First-principles data

- monoclinic AsCdSbSn in Cc, #9, Ag on the Cd site (Ag_Cd), sublattice concentration 1/8: r2SCAN lattice constant a 8.975 Å, unit-cell parameter b 8.980 Å, c lattice constant 7.595 Å, average distance from the dopant site to its 4 nearest neighbors 2.651 Å, relative variation of the volume per atom -0.844 %
- tetragonal AgCu₅Pt₄ (101) in P4/mmm, #123, 5.4 Å thick layer: HSE06 workfunction 4.83 eV
- HgPbO3 in R-3, (11-20) surface, 5.8 Å film: LDA (remark: doubtful: it includes the strain energy of another functional's geometry) surface energy γ 0.70 J m-2
- trigonal Ba₃Hf₂O₉Sc in P3̄m1, #164, Zr on the Hf site (Zr_Hf), sublattice concentration 1/4: r2SCAN DOS within ~0.4 eV of E_F 0.616 states/eV per atom
- rhombohedral Ca₂Cl₂S in R3̄m, #166: vdW-DF-C09 Hill-averaged shear modulus G_H 17.01 GPa, VRH-averaged elastic modulus E 42.78 GPa, elastic modulus C11 72.60 GPa, elastic modulus C12 18.81 GPa, elastic modulus C13 15.98 GPa, elastic modulus C33 34.75 GPa
- trigonal CoFeMnNi in P3m1, #156: PBEsol polycrystalline P-wave velocity 6.884 km s⁻¹, transverse acoustic velocity v_T in polycrystalline form 3.783 km s⁻¹, Debye temperature (elastic) 579.4 K
- rhombohedral CdCl₆Rb₂Sn in R3̄, #148: TASK CBM effective mass 0.39 m_e
- orthorhombic AsGaInSb in P222₁, #17, neutral O interstitial defect (Oᵢ), 32 atoms per supercell: r2SCAN+D4 calculated energy gap between occupied and unoccupied states 0.198 eV
- tetragonal Mg₃Si₂ in P4₃2₁2, #96: r2SCAN DOS within ~0.4 eV of E_F 0.274 states/eV per atom
- HgHI in P1, sheet, 2 layers: HSEsol calculated minimum direct band gap 2.479 eV, directionally averaged hole effective mass (harmonic mean) 4.090 m_e
- tetragonal As₂BaNiTi (100) in I4̄m2, #119, 12.0 Å thick layer: r2SCAN+rVV10 maximum site-projected spin moment 0.650 μB
- Ga5AlN3Sb3 in Cm, neutral Al-on-Sb antisite (site 2 of 2), 36-atom cell: HSE06 average outward displacement of the defect's nearest neighbors 0.066 Å, maximum host-atom displacement Δr_max 0.602 Å
- Na2AgTlF6 in R3, Pb substituting for Tl, 1 in 4: WC total spin magnetic moment of the cell 1 μB, maximum site-projected spin moment 0.196 μB
- rhombohedral AgF₆K in R3̄m, #166, Hg on the Ag site (Hg_Ag), sublattice concentration 1/4: r2SCAN total spin magnetic moment of the cell 0.998 μB, maximum site-projected spin moment 0.247 μB
- hexagonal As₃Mo₃Rb₂ in P6̄m2, #187, neutral Mo monovacancy (V_Mo) (site 2 of 2), 32-atom host supercell, chemical potentials taken from the elemental phases: PBEsol formation energy 2.16 eV
- triclinic CoIrO₈Sb₂ in P1̄, #2: r2SCAN DOS within ~0.4 eV of E_F 0.429 states/eV per atom